DFT results

| compound | space group | case | theory | result |
|---|---|---|---|---|
| intermetallic Nb5Ru3(110) surface | P4/mmm, #123 | 9.0 Å slab | HSE06 hybrid DFT | density of electronic states g(E) within roughly 0.2 eV on either side of the Fermi level 0.623 states/eV per atom |
| niobium selenide (Nb2Se) | P4/nmm, #129 | - | r2SCAN meta-GGA | density of electronic states g(E) within roughly 0.4 eV on either side of the Fermi level 0.562 states/eV per atom |